DFT results

crystal	space group	case	theory	remark	result
H2S adsorbed on Si(110), with one H on each top Si atom	-	coverage 0.80 per nm², intact	rev-vdW-DF2//r²SCAN+rVV10	not checked against measurements	Ead (negative values indicate attraction to the surface) -0.15 eV
aqueous conversion of [Sn(NO3)(OH)3(H2O)2] (octahedral, singlet, ligand bound by 1 O) to [Sn(NO3)(OH)3(H2O)] (trigonal bipyramidal, singlet, ligand bound by 1 O)	-	balanced by liquid water; ligand, in any protonation state: nitrate	PBE0-D3(BJ)/SMD//B3LYP-D4 with no outer waters	not checked against measurements	standard Gibbs energy change at 25 °C 6.1 kJ/mol
amorphous oxide with a metal composition of In:Ga:Zn = 3:1:2	-	Zn atom (bonded to 4 O; 3.52 Å from the defect) at an O vacancy holding two H (charge +2; as one H on metal and a hydroxyl; the missing O was bonded to 1 In, 1 Ga and 2 Zn; nearest metals Zn at 1.7 Å, Ga at 2.0 Å, Zn at 2.1 Å, In at 3.0 Å and Ga at 3.4 Å)	r2SCAN meta-GGA	not checked against measurements; a learned potential made the glass; includes a lasting rearrangement of the glass; without the cell's charged background, about 0.2 eV higher per unit of positive charge; with the core hole its sign may differ	initial-state ΔBE(Zn 1s) vs. the Zn mean in the defect-free film -0.10 eV; change in the atom's initial-state Zn 1s binding energy on introducing the defect -0.15 eV
monoclinic HfO₂	-	C–Cu complex (C_{O}–Cuᵢ), charge state -1, 4-fold coordinated O site, C1 symmetry	r2SCAN meta-GGA	-	C–Cu bond length at the defect 1.910 Å; total spin moment m_spin 0 Bohr magnetons
amorphous SiO₂ surface bearing 4.1 OH groups per nm²	-	reaction O-H* + MoCl5 → O-MoCl4* + HCl at a full inhibitor layer of bis(dimethylamino)dimethylsilane (bound by SiMe2(NMe2)2 + H* → SiC4H12N* + C2H7N; 2.1 per nm²), less one molecule per cell,, at a gas pressure of 10 Pa, in a 1.45 nm² simulation cell	transition-state theory on rev-vdW-DF2//r²SCAN+rVV10	not checked against measurements; one patch of a glass that a learned potential made; the reference layer relaxed to a lower form; the slab has a lower form; with estimated vibrations	base-10 logarithm of the per-site net rate in s⁻¹ at 250 °C, assuming no competing reactions -2.8; base-10 logarithm of the per-site net rate in s⁻¹ at 400 °C, assuming no competing reactions -2.3; base-10 logarithm of the per-site net rate in s⁻¹ at 550 °C, assuming no competing reactions -2.0
α-In₂Se₃-like monolayer In₂S₃	-	at -4% biaxial strain, in a form with sixfold metals and the middle anion moved along a lattice vector, on the polar form's lattice	r²SCAN+rVV10	not checked against measurements	relative energy (polar phase set to zero) -144.47 meV per 5-atom cell
an isolated pair of neutral Cl and Ca atoms	-	lowest electronic state found, head-on collision, by centre-of-mass energy	scalar-relativistic LDA	not checked against measurements	r_min(E = 1000 eV) 0.457 Å; r_min(E = 3000 eV) 0.2967 Å
InLa₂Ni₂	Pbam	r²SCAN geometry, c < a < b setting	LAK	-	mean Fermi velocity vF 3.55 ×10⁵ m/s
clean TiN(100) surface	-	reaction [C6H6N]* + Hf(NMe2)4 → NMe2* + [C6H6N]Hf(NMe2)3 (Hf(NMe2)4 = tetrakis(dimethylamido)hafnium) at a full inhibitor layer of aniline (bound by aniline → C6H6N* + ½ H2; 4.5 per nm²), at a gas pressure of 10 Pa, in a 1.78 nm² simulation cell	transition-state theory on r²SCAN+rVV10	not checked against measurements; from a constrained structure, not a true saddle; its electronic state is in doubt; with estimated vibrations	log10 of the forward prefactor in s⁻¹ at 250 °C, with the adsorbed state as the initial state 7.8; lg(k/s⁻¹) for the reaction starting from the adsorbed state, 250 °C -30.3
reaction SiCl* → Cl* + Si* on Si/Ti-terminated C54-TiSi2(131) (axes a < b < c)	-	-	r²SCAN+rVV10//rev-vdW-DF2	the same calculation in rev-vdW-DF2 missed its lab check; the saddle is mainly another motion than the bond's breaking	activation barrier relative to the adsorbed reactant 0.02 eV
HfO₂/SiO₂/Si(110)	-	Si dangling bond (backed by three Si, a centre of the Pb family) near the interface, 0.7 Å into the Si from interface 1, the upper (110) face of Si against SiO2, total charge 0, reaction: Si• + H2 → Si-H + H	r²SCAN+rVV10	one path at one site in one model; the end was held apart, and is no minimum; a doubtful saddle; no saddle lies above both ends; the same calculation in HSE06 missed its lab check	reverse reaction barrier 0.00 eV
Zr-site Mo in amorphous Ni₅₀Zr₅₀	-	averaged over the different sites	PBEsol on r²SCAN geometries	not checked against measurements; a learned potential made the glass; only 2 sites gave a value	E_sub (vs. bulk Mo and bulk Zr) 0.81 eV
amorphous In-Ga-Zn oxide (In:Ga:Zn = 3:1:1)	-	Ga atom (neighbours O at 1.85, 1.85 and 1.86 Å; H at 1.59 Å; nearest metal Ga at 3.22 Å; 1.59 Å from the defect) at an O vacancy holding one H (charge +1; as H on metal; the missing O was bonded to 2 In, 1 Ga and 1 Zn; nearest metals Ga at 1.9 Å, In at 2.4 Å, In at 2.5 Å, Zn at 2.6 Å and In at 3.4 Å)	LAK on r²SCAN geometries	such values missed their lab check; a learned potential made the glass	⁷¹Ga C_Q 10.8 MHz; electric field gradient asymmetry parameter 0.52
quartz-type GeO₂	-	oxygen divacancy (VO–VO), charge -1, spin 1/2, about C2 symmetry, nucleus: O with 2 Ge at 1.73 to 1.75 Å, 3.57 Å from the atom with the most spin, mean of 2 alike	DD-PBE0 on HSE06 geometries	-	isotropic hyperfine interaction with the oxygen-17 nucleus -5.73 MHz; b(¹⁷O) in A∥ = a + 2b -0.33 MHz; eQV_zz/h at the ¹⁷O nucleus -7.66 MHz; atomic spin population (Voronoi partitioning) 0.005 electrons
hydrogenated amorphous silicon nitride (SiN:H) with 20% H (modelled as Si44N62H26)	-	reaction Si-H + H2 → Si-H + H2 of one molecule with one Si-H bond, lowest found in a search over such bonds	rev-vdW-DF2 on r²SCAN+rVV10 geometries	the same calculation in r2SCAN+rVV10 missed its lab check on reaction energies; the glass is a bond-switching model; an exchange, so it measures only a rearrangement of the glass	energy of reaction (referenced to the free gas and pristine glass, with the byproduct desorbed to the gas phase, negative when favorable) 0.00 eV
H-elimination step cyclo[C(CHCH₂)CHCHCHCH]* → cyclo[C(CHCH)CHCHCHCH]* + H* on an Rh(211) slab	-	-	r²SCAN+rVV10//rev-vdW-DF2	the same calculation in rev-vdW-DF2 missed its lab check; the slab's lower magnetic state isn't used	activation barrier relative to the adsorbed reactant 0.74 eV
amorphous oxide with a metal composition of In:Ga:Zn = 1:3:6	-	metal with a share of the trapped electrons at an O vacancy holding one H (charge -1; with two electrons trapped on metals)	r2SCAN meta-GGA	such values missed their lab check; a learned potential made the glass; most sites may ionize in a larger cell; some sites include a lasting rearrangement of the glass; most sites are probably less stable than at charge +1	absolute ⁶⁷Zn C_Q (mean of 9 sites where that metal is Zn) 28.7 MHz; ⁶⁷Zn NMR quadrupolar coupling magnitude abs(C_Q), lowest of 9 Zn sites 8.0 MHz; largest absolute ⁶⁷Zn NQCC (C_Q) of 9 sites with Zn in that position 49.9 MHz; standard deviation (1σ) of the magnitude of the ⁶⁷Zn quadrupolar coupling constant C_Q over 9 Zn sites 14.7 MHz
free pair of neutral tin and platinum atoms	-	lowest electronic state found, relative to the separated-atom limit	scalar-relativistic PBE0	not checked against measurements	interaction energy at a separation of 0.4 Å 8479.9 eV; interaction energy at a separation of 0.45 Å 5900.7 eV; interaction energy at a separation of 0.5 Å 4245.1 eV; interaction energy at a separation of 0.6 Å 2355.5 eV; interaction energy at a separation of 0.7 Å 1355.3 eV; interaction energy at a separation of 0.8 Å 800.9 eV
a-Al₂O₃/a-SiO₂ stack	-	added F atom (bonded to 1 Si at 1.63 Å and 1 Al at 2.02 Å with an angle of 121°; 0.3 Å into the amorphous Al2O3 from the interface) at an O vacancy with added F (charge +1; 0.3 Å into the amorphous Al2O3 from the interface) in a stack	r²SCAN ΔSCF on HSE06 geometries	atoms' shifts narrowly missed their lab check; one small model of the interface; includes a wider rearrangement of the stack	F 1s binding energy relative to the valence band maximum of amorphous Al₂O₃, calibrated to one measured peak 686.53 eV
Tl-doped SiGe (F-43m, 3.7×10²⁰ cm⁻³, 1.56% of Ge sites substituted)	-	non-SOC calculation, ordered alloy host at its undoped r2SCAN lattice constants, periodic neutral impurity array	r2SCAN meta-GGA	not checked against measurements	doping-induced shift of the lowest sublevel of the split valence band edge -0.442 eV; spectral weight of the lowest sublevel of the split valence band edge 15 %; doping shift ΔEv of the second-lowest-energy component of the split VB edge 0.132 eV; Bloch spectral weight of the second level of the split VBM in order of increasing energy 84 %
free pair of neutral chlorine and copper atoms	-	lowest state found, head-on (180° c.m. scattering), c.m. energies	scalar-relativistic ωB97M-V	not checked against measurements	r_min(E = 1000 eV) 0.491 Å; r_min(E = 3000 eV) 0.3276 Å
CaMg2	P63/mmc	r2SCAN structure	HSE06 + Boltzmann transport with a constant relaxation time	the same calculation in r2SCAN missed its lab check on Hall coefficients for a constant mean free path	low-field Hall coefficient R0 for H ∥ a at T = 295 K 3.05 ×10⁻¹⁰ m³/C; low-field ordinary Hall coefficient RH at 295 K for B ∥ c 1.75 ×10⁻¹⁰ m³/C; ordinary Hall effect (OHE) coefficient averaged over orientations at 295 K (weak field, negative for electrons) 2.62 ×10⁻¹⁰ m³/C
hydroxylated m-ZrO₂(1̄11) with 4.5 × 10¹⁴ bridging OH/cm²	-	reaction O-H* + MoO2Cl2 → O-MoO2Cl* + HCl at a full inhibitor layer of butanethiol (bound by BuSH + OH* → C4H9S* + H2O; 3.0 per nm²), less one molecule per cell,, simulation cell cross-section 1.33 nm²	ωB97M-V//r²SCAN+rVV10	not checked against measurements; from a constrained structure, not a true saddle; the products lie above the transition state	ETS relative to the separated reactants -0.84 eV; transition-state destabilization by the inhibitor (positive if raised), inhibited minus uninhibited surface at their respective best sites 1.31 eV
(212) twin boundary in rutile TiO2	-	-	r2SCAN meta-GGA	may depend on the cell's size	smallest O-O interatomic spacing 2.36 Å; minimum interatomic distance between O and Ti 1.76 Å; smallest Ti-Ti interatomic spacing 2.89 Å